Si$_{2}$CN$_{4}$ in Pc, $\mathrm{Ge_{N}}$ defect (3-fold site), substitution level 1/16 / PBEsol / M$_{tot}$ per cell 1 Bohr magnetons / largest local magnetic moment (spin contribution) 0.196 Bohr magnetons
Ta$_{3}$Ba$_{4}$LiO$_{12}$ in Im$\bar{3}$m, neutral $\mathrm{V_{Ta}}$ defect, cell size N$_{atoms}$ = 40 / r2SCAN / M$_{tot}$ per cell 5 Bohr magnetons / largest local magnetic moment (spin contribution) 0.976 Bohr magnetons
Cd$_{3}$MgSTe$_{3}$ in R3m, neutral $\mathrm{V_{Cd}}$ defect (next to 1 S and 3 Te), cell size N$_{atoms}$ = 32 / r2SCAN (remark: doubtful) / M$_{tot}$ per cell 0.253 Bohr magnetons / largest local magnetic moment (spin contribution) 0.059 Bohr magnetons
VLaO$_{4}$ in P2$_{1}$/c, $\mathrm{Lu_{V}}$ defect, substitution level 1/4 / PBEsol / M$_{tot}$ per cell 2 Bohr magnetons / largest local magnetic moment (spin contribution) 0.884 Bohr magnetons
PdPbF$_{4}$ in I4/mcm, $\mathrm{Fe_{Pd}}$ defect, substitution level 1/4 / TASK / M$_{tot}$ per cell 4.074 Bohr magnetons / largest local magnetic moment (spin contribution) 3.880 Bohr magnetons
Y$_{2}$SrF$_{8}$ in C2, $\mathrm{S_{F}}$ defect (site 3 of 4), substitution level 1/24 / PBEsol / M$_{tot}$ per cell 1 Bohr magnetons / largest local magnetic moment (spin contribution) 0.624 Bohr magnetons
baddeleyite-type TiO$_{2}$ in P2$_{1}$/c, $\mathrm{Cu_{Ti}}$ defect, substitution level 1/8 / BLYP / M$_{tot}$ per cell 1 Bohr magnetons / largest local magnetic moment (spin contribution) 0.370 Bohr magnetons
Si$_{2}$N$_{2}$O in Cmc2$_{1}$, $\mathrm{Ir_{Si}}$ defect, substitution level 1/24 / HLE17 / M$_{tot}$ per cell 1 Bohr magnetons / largest local magnetic moment (spin contribution) 0.580 Bohr magnetons
NaICl$_{2}$ in R$\bar{3}$m, neutral $\mathrm{I_{Na}}$ defect, cell size N$_{atoms}$ = 28 / r²SCAN+D3(BJ) / M$_{tot}$ per cell 2 Bohr magnetons / largest local magnetic moment (spin contribution) 0.808 Bohr magnetons
Al$_{2}$InN$_{3}$ in R3, $\mathrm{Cd_{Al}}$ defect (site 2 of 2), substitution level 1/8 / PBEsol (remark: doubtful: the moment doesn't fit the electron count, so bands are partly filled on this k-mesh) / M$_{tot}$ per cell 0.749 Bohr magnetons / largest local magnetic moment (spin contribution) 0.190 Bohr magnetons
VCsCl$_{6}$ in F$\bar{4}$3m, $\mathrm{Se_{Cl}}$ defect, substitution level 1/24 / PBEsol / M$_{tot}$ per cell 1 Bohr magnetons / largest local magnetic moment (spin contribution) 0.297 Bohr magnetons
UNa$_{4}$O$_{5}$ in I4/m, neutral $\mathrm{V_{O}}$ defect (5-fold site), cell size N$_{atoms}$ = 40 / PBEsol+SOC (remark: doubtful: the moment doesn't fit the electron count, so bands are partly filled on this k-mesh) / M$_{tot}$ per cell 1.642 Bohr magnetons / largest local magnetic moment (spin contribution) 0.812 Bohr magnetons / max. abs. orbital moment on a single atom 0.740 Bohr magnetons
ScPdNi2 in P4/mmm, Ag substituting for Pd, 1 in 8 / r2SCAN (remark: doubtful) / M$_{tot}$ per cell 3.913 Bohr magnetons
PdCs$_{3}$H$_{5}$ in P4/mbm, neutral $\mathrm{V_{H}}$ defect (6-fold site), cell size N$_{atoms}$ = 36 / PBEsol / M$_{tot}$ per cell 0.928 Bohr magnetons / largest local magnetic moment (spin contribution) 0.020 Bohr magnetons
inverse spinel Ga$_{2}$NiO$_{4}$ in Imma, $\mathrm{F_{O}}$ defect (next to 3 Ga and 1 Ni), substitution level 1/16 / WC (remark: not the ground state; doubtful: the moment doesn't fit the electron count, so bands are partly filled on this k-mesh) / M$_{tot}$ per cell 7.292 Bohr magnetons / largest local magnetic moment (spin contribution) 1.495 Bohr magnetons
Al$_{4}$InCuO$_{8}$ in F$\bar{4}$3m, neutral $\mathrm{F_{i}}$ defect, cell size N$_{atoms}$ = 28 / LDA (remark: doubtful: the run may have ended in a false, metastable or unconverged electronic or spin state) / M$_{tot}$ per cell 0.000 Bohr magnetons / largest local magnetic moment (spin contribution) 0.000 Bohr magnetons